Simulation summary

According to RPBE on r²SCAN geometries, Ni on N's site in HfN (Fm-3m) (rich limits set by the pure elements or spontaneous vacancies, ignoring other compounds) (remark: not checked against measurements) has an E_sol(Ni), Hf-rich, μ_Ni = E_bulk(Ni) of 1.54 eV and an E_sol(Ni), N-rich, μ_Ni = E_bulk(Ni) of 2.31 eV.
At the rev-vdW-DF2 level, one Cd atom on free-standing monolayer 1H-TaS2 with one Ta vacancy (remark: not checked against measurements; the atom falls into the opening, which then holds it; a hop in from further out wasn't calculated; leaving the opening costs more) shows a permeation barrier across the sheet, referenced to the landing site of 0.00 eV.
At the LAK on r²SCAN geometries level, an O atom (bonded to 2 In and 2 Zn; 3.38 Å from the defect) at interstitial H (charge -1; as H on metal; nearest metals Zn at 1.6 Å, In at 2.1 Å, In at 2.9 Å, In at 3.0 Å and In at 3.1 Å) in amorphous In-Ga-Zn oxide (In:Ga:Zn = 4:2:3) (remark: such values missed their lab check; a learned potential made the glass; usually not the lowest form at this charge) shows a NQCC C_Q for ¹⁷O of -1.64 MHz.
At the transition-state theory on ωB97M-V//r²SCAN+rVV10 with a CCSD(T) cluster correction level, the etch step (*Si)SiF3 + H2O(g) → *SiH + SiF3(OH)(g) (H2O breaking the last Si-Si back bond) on Si(111), with one H on each top Si atom (1.15 nm² cell) (remark: r2SCAN+rVV10 missed its lab check on barriers) shows a log10 of the rate per vacant site in s⁻¹ for barrier crossing from the gas phase, 1 Torr and 25 °C of -22.8, a log10 of the rate per vacant site in s⁻¹ for barrier crossing from the gas phase, 1 Torr and 250 °C of -12.0, a log10 of the rate per vacant site in s⁻¹ for barrier crossing from the gas phase, 1 Torr and 600 °C of -6.1, a log10 of the rate coefficient in s⁻¹ for crossing the activation barrier from the adsorbed state, 25 °C of -16.1 and a log10 of the rate coefficient in s⁻¹ for crossing the activation barrier from the adsorbed state, 250 °C of -4.4.
At the HSE06 level, substitutional Cl (Cl_C) in diamond (C) (charge -2, spin 1/2, about Cs symmetry, nucleus: C with 4 C at 1.53 to 1.55 Å, 2.34 Å from the atom with the most spin, mean of 2 alike) shows an isotropic ¹³C hyperfine coupling constant of 37.4 MHz, a ¹³C anisotropic hyperfine parameter b (A∥ = a + 2b) of 2.54 MHz, a ∫(ρ↑ − ρ↓) dV over the atom's Voronoi cell of 0.028 electrons, a site-projected net spin of s character (PAW sphere) of 0.005 electrons and a spin-up minus spin-down p occupation in the atom's PAW sphere of 0.011 electrons.
At the PBE0-D3(BJ)//ωB97X-D3(BJ) level, the gas-phase dissociative ionization e⁻ + MoCp(OH)2 → MoCp(OH) + OH⁺ + 2 e⁻ (remark: not checked against measurements; a ground state's spin is unsure) shows an Eth (thermochemical, 0 K) of 16.52 eV.
At the transition-state theory on r²SCAN+rVV10 level, the reaction [C5H4N]* + Hf(NEtMe)4 → NEtMe* + [C5H4N]Hf(NEtMe)3* (Hf(NEtMe)4 = tetrakis(ethylmethylamido)hafnium) at a full inhibitor layer of pyridine (bound by pyridine → C5H4N* + ½ H2; 4.7 per nm²) on bare Cu(111) (1.48 nm² cell, gas at 10 Pa) (remark: not checked against measurements; a surface atom is drawn up, over an unknown barrier; from a constrained structure, not a true saddle; the final products' energy is unknown; with estimated vibrations) shows a lg(r_net / s⁻¹) per site, competing pathways excluded, T = 150 °C of -42.2, a lg(r_net / s⁻¹) per site, competing pathways excluded, T = 250 °C of -34.9 and a lg(r_net / s⁻¹) per site, competing pathways excluded, T = 350 °C of -30.0.
According to ωB97X-D3(BJ), the entrance-channel complex of HfCl₄(g) + Si(O)(OSiH₃)₂(g) → Hf(OSiCl(OSiH₃)₂)Cl₃(g) (singlet; second reactant: a molecular model of a silanone, which is an Si=O; surface modeled: silica) has an entropy difference ΔS vs. free reactants (298 K, 1 bar) of -202.1 J/(mol K), an additional inter-reactant Hf–H bond distance of 2.24 angstrom, a Mayer bond order for the additional inter-reactant Hf-H bond of 0.19, an additional inter-reactant Hf–O bond distance of 2.15 angstrom, a Mayer bond order for the additional inter-reactant Hf-O bond of 0.49 and a Σq_Hirshfeld (atoms of reactant 1) of 0.09 e.
At the r²SCAN+rVV10 level, a surface Ga atom (bonded to 4 O, and to O of the adsorbate; 2.3 Å below the adsorbate-free surface's top heavy atom) beside intact adsorbed MeOH on amorphous InGaZnO₄ with 6.9 OH groups/nm² (adsorbed at an areal density of 0.86/nm²) (remark: one small patch, and a learned potential made the glass; the surface is metastable, as it has a lower form; at best metastable, as a reacted form is lower) shows a minimum bond distance r_min(Ga–O) of 1.86 angstrom, a max. Ga-O bond distance of 1.96 angstrom and a distance from surface Ga to the bonded O atom of the adsorbate of 2.14 angstrom.
At the r²SCAN-D4//ωB97X-D3(BJ) level, the gas-phase dissociative ionization e⁻ + Cu(CO) → Cu⁺ + CO + 2 e⁻ (remark: not checked against measurements) shows an Eth (thermochemical, 0 K) of 9.22 eV.
At the HSE06 level, C substituting for O (C_O) in alpha-Al₂O₃ (charge-state-specific ground-state geometry) (remark: the supercell may bias an open shell's anisotropy; not checked against measurements) shows a hydrostatic strain-induced shift in formation energy for charge state q = 0 at ΔV/V = -1.5% of 131 meV, a hydrostatic strain-induced shift in formation energy for charge state q = 0 at ΔV/V = +1.5% of -129 meV, a change in defect formation energy at -2% biaxial strain in the (001) plane for charge state 0 of 158 meV, a change in defect formation energy at +2% biaxial strain in the (001) plane for charge state 0 of -186 meV, a ΔE_form (-1% strain, uniaxial stress ∥ [100], q = 0, most stable orientation) of 4 meV and a ΔE_form (+1% strain, uniaxial stress ∥ [100], q = 0, most stable orientation) of -44 meV.
At the ωB97M-V//ωB97X-D3(BJ) level, the gas-phase dissociation Rh(EtCp)(C2H4)2⁻ → Rh(C2H4)2⁻ + EtCp (remark: not checked against measurements; the ion is at best metastable) shows a dissociation energy at 0 K of 2.32 eV.